r2SCAN+D3(BJ) gives Cu₂CdSnTeS₃ [Cm, No. 8] a ΔE_mix vs. I-42m Cu₂CdSnTe₄ and I-42m Cu₂CdSnS₄ of 26.82 meV/atom.